DFT results

GeSi6C (P3m1), +1.5% biaxial strain in the (0001) plane by PBEsol → lowest zone-center optical phonon frequency (negative if imaginary) 62.20 cm⁻¹
Cs₆OSe₂ (P3̄m1), in the unit cell of Cs₆OPo₂ by DD-PBE0 → theoretical E_gap 3.1 eV
Ta₁₀AgAu (C2/m) by PBEsol (remark: without LO-TO splitting) → maximum zone-center phonon frequency (no LO-TO splitting) 184 cm⁻¹
YPdP (F4̄3m) by PBEsol → harmonic mean of the directional hole effective masses 0.157 m_0, polycrystalline shear modulus in the Voigt-Reuss-Hill approximation 35.91 GPa, polycrystalline Young's modulus (Hill) 97.52 GPa, C11 154.2 GPa, C12 94.25 GPa
Li₃Cu (Pmm2) by PET-OMAD-S (machine-learned potential) (remark: without LO-TO splitting) → maximum zone-center phonon frequency (no LO-TO splitting) 427 cm⁻¹
Ca₃MgCuAg (I4/mmm) by PBEsol → formation energy per atom -0.1 eV atom⁻¹
CaTi₂Ir₂ (I4/mmm), P = 7.5 GPa by r²SCAN+SOC → density of states within about 0.2 eV of the Fermi energy 0.647 states/eV per atom
CdYAsSe (R3m) by r2SCAN → formation energy per atom -1.0 eV atom⁻¹